DFT results

r2SCAN+rVV10 gives F (Cmce) an average partial charge on fluorine by Bader partitioning of 0.00 e.